{"formula": "low-density a-InGaZnO₄ (ρ = 5.24 g/cm³)", "case": "In atom (neighbours O at 2.08, 2.09, 2.21 and 2.31 Å; H at 1.80 Å; nearest metal Zn at 3.15 Å; 1.8 Å from the defect) at an O vacancy holding one H (charge +1; as H on metal; the missing O was bonded to 2 In and 2 Zn; nearest metals In at 2.2 Å, Zn at 2.3 Å, Zn at 3.2 Å, In at 3.3 Å and Ga at 3.5 Å)", "xc": "LAK on r²SCAN geometries", "remark": "such values missed their lab check, which had only other elements; a learned potential made the glass; includes a lasting rearrangement of the glass", "quadrupole coupling C_Q of ¹¹⁵In [MHz]": -312, "field-gradient asymmetry η": 0.39}